Simulation summary

## Li<sub>2</sub>CaBr<sub>4</sub> in C2/m, no. 12
HSE06 results
computed bandgap energy: 5.92 eV

## LiCu<sub>5</sub>Br<sub>6</sub> in P3m1, no. 156
r²SCAN+rVV10 results
ΔE<sub>hull</sub>: 57 meV/atom
crystal binding energy relative to isolated atoms: 3.13 eV atom⁻¹
ρ: 5.06 g cm⁻³

## CsCl-type VRu
r2SCAN results
Curie temperature (Tc): 456 K
mean-field ordering temperature: 518 K
Weiss constant θ: 518 K
total magnon bandwidth W<sub>mag</sub>: 681 meV

## Ni<sub>2</sub>Pt<sub>3</sub>Ge in Cmmm, no. 65
r2SCAN results
shortest Ni–Pt bond length: 2.54 Å
shortest Pt–Ge bond length: 2.57 Å
shortest Ni–Ge bond length: 2.58 Å

## CoGa<sub>2</sub>TiO<sub>6</sub> in R3, no. 146
r²SCAN+U results
average Bader charge of Co: 1.42 e
average Bader charge of Ga: 2.00 e
average Bader charge of Ti: 2.38 e
average Bader charge of O: -1.30 e

## orthorhombic Cd1 Ge1 Se4 Sr1 in Ama2, no. 40
r²SCAN+rVV10 results
hole effective mass along b: 0.39 mₑ
hole effective mass along the c axis: 0.96 mₑ
hole mass along the a-axis: 2.2 mₑ

## K<sub>3</sub>La(BO<sub>3</sub>)<sub>2</sub> in Pnnm, no. 58
r2SCAN results
volume per atom: 16.0 Å³/atom

## Au3InSn in P21/m
r2SCAN results
bare plasma frequency ω<sub>pl</sub>: 6.16 eV
v<sub>F</sub>,rms: 9.43 ×10⁵ m/s
λ × ρ<sub>0</sub>: 12.7 ×10⁻¹⁶ Ω m²
plasma frequency along the direction where it is lowest: 6.09 eV
maximum plasma energy ħω_p: 6.25 eV
resistivity scaling figure of merit ρλ for the best axis: 12.4 ×10⁻¹⁶ Ω m²

## NiIrZnSn in F-43m, no. 216
r2SCAN results
imaginary dielectric function ε<sub>2</sub> (interband only) at 3 eV: 11
imaginary dielectric function ε<sub>2</sub> (interband only) at 5 eV: 9.8

## BaV3O8 in P-1
r²SCAN+U results
average Bader volume per Ba atom: 24.4 Å³
average Bader volume per V atom: 7.2 Å³
average Bader volume per O atom: 14.3 Å³

## Ba3Cu4Si2 in C2/m
r2SCAN results
450 nm reflectance: 44 %
550 nm reflectance: 49 %
633 nm reflectance: 52 %
650 nm reflectance: 52 %

## Sc<sub>5</sub>Ru<sub>3</sub> in P4/mmm, no. 123
r2SCAN results
lightness (L*): 73
colour parameter a*: 5
b* coordinate in CIELAB colour space: 5
C*: 7

## Rb<sub>2</sub>KInCl<sub>6</sub> in P2<sub>1</sub>/c, no. 14
r²SCAN+rVV10 results
In 5p electron count per atom (filled states): 1.4
Cl 3p electron count per atom (filled states): 5.6
centre of gravity of the occupied Cl 3p states with respect to the top of the valence band: -0.80 eV

## Cu<sub>2</sub>ZnGeTe<sub>2</sub>S<sub>2</sub> in C2, no. 5
GW (G0W0@r²SCAN) results
quasiparticle weight at the valence band maximum: 0.69
quasiparticle renormalization factor Z at the CBM: 0.73

## Ni<sub>3</sub>Ti<sub>3</sub>Te<sub>2</sub>O<sub>16</sub> in Cm, no. 8
r²SCAN+U results
average Bader volume per Ni atom: 8.3 Å³
average Bader volume per Ti atom: 6.9 Å³
average Bader volume per Te atom: 8.6 Å³
average Bader volume per O atom: 13.3 Å³

## Cs<sub>2</sub>BaSn<sub>2</sub>Se<sub>4</sub> in C2/m, no. 12
r²SCAN+rVV10 results
Ba quadrupolar coupling magnitude: 47.5 MHz
highest Ba NQR frequency: 24.1 MHz
electric field gradient V<sub>zz</sub> at Sn: -12.3 ×10²¹ V/m²
tin electric field gradient (EFG) asymmetry parameter: 0.15

## RbAgRhF6 in P312
r2SCAN results
m(Ag): 0.09 Bohr magnetons
m(Rh): 0.52 Bohr magnetons
m(F): 0.04 Bohr magnetons

## monoclinic Ag1 As2 Cu1 O6 in C2/c, no. 15
r²SCAN shifted to the HSE06 gap results
computed energy difference ΔE (absorption onset minus band gap): 0.01 eV
absorption threshold for vertical transitions at α = 10 μm⁻¹: 2.81 eV
optical absorption coefficient for vertical transitions at a wavelength of 589 nm: 7.9 per μm
maximum theoretical PV efficiency for a 0.5-micrometer-thick absorber (direct absorption only): 31.9 %

## MgAgIn2 in I4/mmm
r2SCAN results
absorption cross section per particle volume (C<sub>abs</sub>/V) for a small sphere immersed in water, 400 to 700 nm: 6.5 μm²/μm³
absorption cross section per particle volume (C<sub>abs</sub>/V) for a small sphere immersed in water, 700 to 1350 nm: 1.5 μm²/μm³

## monoclinic Fe1 S5 U2 in C2/c, no. 15
r2SCAN results
volume per atom: 20.4 Å³/atom

## La4SiPBr2 in P2/m
r²SCAN+rVV10 results
lightness (L*): 55
colour parameter a*: 1
b* coordinate in CIELAB colour space: -5
C*: 5

## Pt<sub>2</sub>Ag<sub>2</sub>B in P4/mbm, no. 127
r2SCAN results
absorption cross section per particle volume (C<sub>abs</sub>/V) for a small sphere immersed in water, 400 to 700 nm: 11 μm²/μm³
absorption cross section per particle volume (C<sub>abs</sub>/V) for a small sphere immersed in water, 700 to 1350 nm: 7.2 μm²/μm³

## Fe2AlGe in P4/mmm
r2SCAN results
absorption cross section per particle volume (C<sub>abs</sub>/V) for a small sphere immersed in water, 400 to 700 nm: 14 μm²/μm³
absorption cross section per particle volume (C<sub>abs</sub>/V) for a small sphere immersed in water, 700 to 1350 nm: 5.9 μm²/μm³

## W<sub>4</sub>Mo<sub>4</sub>Cr in Fmmm, no. 69
r2SCAN results
bulk modulus: 291 GPa

## L21 Ru<sub>2</sub>FeSi
r2SCAN results
volume per atom: 12.7 Å³/atom

## cubic As12 Pr1 Ru4 in Im-3, no. 204
r2SCAN results
imaginary dielectric function ε<sub>2</sub> (interband only) at 0.5 eV: 21
imaginary dielectric function ε<sub>2</sub> (interband only) at 0.75 eV: 6.9
imaginary dielectric function ε<sub>2</sub> (interband only) at 1 eV: 5.4
imaginary dielectric function ε<sub>2</sub> (interband only) at 1.25 eV: 6.5
imaginary dielectric function ε<sub>2</sub> (interband only) at 1.5 eV: 14
imaginary dielectric function ε<sub>2</sub> (interband only) at 2 eV: 16

## ScCoSi2 in Cmcm
r2SCAN results
ħω_p (intraband, unscreened): 3.28 eV
minimum unscreened plasma energy over polarizations: 3.01 eV
energy of the lowest-lying plasmon: 18.78 eV
solar absorptance α<sub>s</sub> (opaque): 49 %
luminous transmittance of a 10 nm thick film: 24 %
width of the energy range where the principal components of Re ε differ in sign: 0.00 eV

## MgSe in P6<sub>3</sub>/m, no. 176
r²SCAN+rVV10 results
effective hole mass parallel to the ab plane: 5.0 mₑ
hole effective mass along the c axis: 2.5 mₑ

## CsAlP<sub>2</sub>Se<sub>3</sub>S<sub>4</sub> in C2, no. 5
r²SCAN+rVV10 shifted to the HSE06 gap results
static refractive index n(0): 2.29
high-frequency relative permittivity: 5.25
n(589 nm): 2.43
birefringence in the long-wavelength limit: 0.210
double refraction for 589 nm light: 0.292
Abbe number: 11

## PdAu<sub>2</sub>Te<sub>6</sub> in P-31m, no. 162
r²SCAN+rVV10 results
shortest Pd–Te bond length: 2.72 Å
shortest Au–Te bond length: 2.83 Å

## Sc<sub>6</sub>NbTe<sub>2</sub> in P-62m, no. 189
r2SCAN results
imaginary dielectric function ε<sub>2</sub> (interband only) at 3 eV: 12
imaginary dielectric function ε<sub>2</sub> (interband only) at 5 eV: 8.4

## La<sub>8</sub>Ru<sub>2</sub>Ir<sub>3</sub> in C2/m, no. 12
r2SCAN results
bare plasma frequency ω<sub>pl</sub>: 2.08 eV
v<sub>F</sub>,rms: 3.11 ×10⁵ m/s
λ × ρ<sub>0</sub>: 37.9 ×10⁻¹⁶ Ω m²
plasma frequency along the direction where it is lowest: 1.88 eV
maximum plasma energy ħω_p: 2.27 eV
resistivity scaling figure of merit ρλ for the best axis: 32.8 ×10⁻¹⁶ Ω m²